Calculated properties

r2SCAN predicts that the recoil ejection of HfF from the surface of amorphous HfO<sub>2</sub> with 6.7 OH per 100 Å², then with 1.7 OH per 100 Å² replaced by F (HfF recoiling as a unit along the outward normal, bound to the surface by 5 Hf–O bonds, its Hf initially 3.22 Å below the uppermost atom, 1.19 nm² supercell at 0 K) (remark: a learned potential made the glass) has a mean Hf-O bond length between it and the substrate before the kick of 2.12 Å, a d(Hf-F) within the group, prior to the kick of 1.95 Å, a summed Bader atomic charges of the moiety before the momentum kick of 1.92 e, a net atomic charge from Bader analysis of the Hf atom about to be kicked of 2.65 e and a mean Bader charge ⟨q_O⟩ of its bonding partners before the recoil of -1.31 e.